Computed values

IrMoO5 [Amm2] by DFT (PBEsol) -> longest center-to-vertex distance in the Ir coordination polyhedron 2.048 Å